## ordered Ga0.5Al0.5P [I-42d], V_Al, at the chemical potential limit most favorable to the defect
r2SCAN with HSE06 band edges results
remark: further charges may be stable
ΔE_f(q = +3) with the Fermi energy at the VBM: 1.21 eV
ΔE_f(q = +2) with the Fermi energy at the VBM: 1.91 eV
ΔE_f(q = +1) with the Fermi energy at the VBM: 2.48 eV
ΔE_f(q = 0) with the Fermi energy at the VBM: 3.84 eV
ΔE_f(q = -1) with the Fermi energy at the VBM: 4.70 eV
ΔE_f(q = -2) with the Fermi energy at the VBM: 5.88 eV

## Cu2ZnGeSe2S2 [Pmn21], Se vacancy, in the growth that favours it most
r2SCAN with HSE06 band edges results
remark: further charges may be stable
ΔE_f(q = 0) with the Fermi energy at the VBM: 1.61 eV